BEEF-vdW on rev-vdW-DF2 geometries gives an ordered monolayer of the phosphonic acid C4H11O3P (R-PO(OH)2 → RPO3H* + H*, R = butyl, H* on a surface anion) on bare monoclinic ZrO2(-111) substrate (4.51 molecules/nm², 2 per cell) (remark: this kind of calculation missed its lab check; such changes were mostly too negative; a proton has passed between the heads, so the equation gives their average form) a change in work function on coating (the step in the vacuum level, with no band bending) of -1.08 eV.

a mean-field microkinetic model on r2SCAN+rVV10//rev-vdW-DF2 (worse than guessing on published processes) gives thermal ALD of TiSi2 on Si-terminated C54-TiSi2(111) from Ti(N(CH3)2)2Cl2, then SiHCl3, then H2 (doses: 10 Pa for 2 s then 100 Pa for 10 s then 100 Pa for 10 s, with 5 s purges) (remark: this model missed its lab check; growth from the precursor alone may be false; the model has no sink for the precursor's carbon, so any that stays limits growth; saturation is unsure, as dense layers rebuild the surface; no growth of TiSi2, with solid C favoured; that may be false, as this functional puts deposition too far uphill; not yet steady) a net Si growth per cycle (100 °C) of -0.021 atoms/nm² and a net Ti growth per cycle (100 °C) of 0.00 atoms/nm².